Simulation summary

Cd$_5$Li$_4$ (I4/mmm, No. 139) was studied in PET-OMat-S (machine-learned potential), where its bulk modulus equals 32 GPa. Within r2SCAN, Ti$_5$WMn$_4$ (P4/mmm, No. 123) (at 4 GPa) is found to have a bulk modulus of 211 GPa. Mn5Al6 (Immm) was studied in MACE-MPA-0 (machine-learned potential), where its bulk modulus equals 103 GPa. Within PET-MAD-S 1.6 (machine-learned potential), Pb$_7$S$_5$Se$_2$ (C2/m, No. 12) is found to have a bulk modulus of 54 GPa.